Simulation summary

- Hf2ZrCN2(10-10) slab (P-3m1), t_film = 5.6 Å: PBE electron work function 3.83 eV
- ordered GaTe0.5Se0.5 (P3m1), Zn incorporated on the Ga sublattice (Zn(Ga)) (site 4 of 4), substitution level 1/16: PBE+D3(BJ) calculated electronic gap between occupied and empty levels 0.000 eV
- YGaO3 (R32): PBEsol elastic stiffness c44 60.00 GPa, Poisson's ratio ν_H in the Hill approximation 0.335, longitudinal wave speed c_L in a polycrystal 6.723 km s⁻¹, transverse elastic wave velocity in the polycrystal 3.349 km s⁻¹, Debye temperature derived from elastic moduli 489.1 K
- InTe, sheet: PBE+D3(BJ) electron affinity (EA) 3.91 eV
- TiMoSi2 (Pmn2_1), neutral Si-site vacancy (V(Si)) (next to 3 Mo, 2 Si and 4 Ti), cell size N_atoms = 32: r2SCAN D(E) averaged from about 0.4 eV below to about 0.4 eV above E_F 0.596 states/eV per atom
- Sn2SSe (R-3m), (11-20) surface, 8.3 Å film: HSE06 electron affinity (EA) 3.62 eV
- Cd2ZnSeTe2 (Imm2): LDA a-axis lattice constant 4.317 Å, b 4.349 Å, length of lattice vector c 18.43 Å, mass density 5.992 g/cc, mean nearest-neighbour distance 2.615 Å, minimum interatomic distance 2.487 Å
- ordered Cd0.25Zn0.75S0.5Se0.5 (Cm), neutral Se self-interstitial (Se(i)), biaxially strained by +2.4% in the (11-20) plane (ordered-cell indices), supercell of 32 atoms, chemical potentials of the pure elements: PBEsol defect formation energy 1.69 eV
- TaWSi4 (Cmmm), neutral Si-site vacancy (V(Si)) (next to 5 Si, 3 Ta and 2 W), 36-atom simulation cell, with respect to the elemental phases: r2SCAN defect formation energy 3.04 eV
- CoAl5(001) slab (P2/m), t_film = 13.0 Å: PBEsol electron work function 4.15 eV
- VNiSi(110) slab (F-43m), t_film = 3.8 Å: AM05 calculated bandgap energy 0.00 eV
- Cs2TiCl6 (Fm-3m), (111) surface, 5.9 Å film: PBE IP 6.65 eV
- orthorhombic NiGe (Pnma), As substituting for Ge, 1 in 16: PBE D(E) averaged from about 0.4 eV below to about 0.4 eV above E_F 0.365 states/eV per atom
- θ-alumina(100) slab (C2/m), t_film = 17.4 Å: HSE06@PBE electron affinity (EA) 2.17 eV; vs experiment: Al2O3 (amorphous): electron affinity 3 eV
- AuZn (P63/mmc), (11-20) surface, 8.1 Å film: SevenNet-l3i5 (machine-learned potential) surface energy per unit area 0.58 J m-2
- NbReS4, Ta substituting for Nb in a sheet, 25% Ta: PBEsol electron affinity (EA) 4.40 eV